First-principles data

* La6BiAsO12 (R-3): PBEsol (remark: doubtful: the cell and its end members may not have kept one structure) alloy formation enthalpy from the R-3 parent compounds La3BiO6 and La3AsO6 -17.24 meV atom⁻¹